Formula; Symmetry; Theory; Result
MgAg6In; Amm2; r2SCAN meta-GGA; "minimum Ag–Ag interatomic distance 2.87 Å; minimum Ag–In interatomic distance 2.90 Å; minimum Mg–Ag interatomic distance 2.90 Å"
C2H2BNF4; P21; r2SCAN+rVV10; "hydrostatic pressure coefficient of the energy gap -44.6 meV/GPa; theoretical band gap volume deformation potential 0.64 eV; theoretical change in the smallest direct energy gap per unit volumetric strain 0.50 eV; bulk modulus −V(∂P/∂V) 14.4 GPa"
Au4InSnBi2; Imma; r2SCAN meta-GGA; "spectral width of the hyperbolic regime 0.00 eV; avg. Im ε_inter for λ from 800 to 2500 nm 49"
MnScInTe3; P21/m; r2SCAN meta-GGA; Weiss temperature -857 K
Ca2PtIn3; P63/mmc; r2SCAN meta-GGA; "C11 108 GPa; C12 43.5 GPa; C13 40.5 GPa; C33 145 GPa; C44 44.5 GPa"
Ca2P2O7; C2/m; r2SCAN meta-GGA; "electron density-of-states effective mass 0.54 m_e; Nc at 300 K 9.9e+18 cm⁻³; gap to the next-higher conduction band 1.35 eV; mh 2.9 m_e; hole DOS effective mass 3.4 m_e; valence-band effective DOS at 300 K 1.6e+20 cm⁻³"
Y2Cu3Ga2; C2/m; r2SCAN meta-GGA; "C11 148 GPa; C12 68.9 GPa; C13 46.8 GPa; C22 152 GPa; C23 62.2 GPa; C33 166 GPa"
YNi2Si; P63/mmc; r2SCAN meta-GGA; "400–700 nm absorption cross section per volume of a sphere in water in the small-particle limit 25 μm²/μm³; 700–1350 nm absorption cross section per volume of a sphere in water in the small-particle limit 8.4 μm²/μm³"